Within PET-OMat-S (machine-learned potential), NbSiC2 in P3m1, No. 156 is found to have a volume of 12.5 Å³ per atom.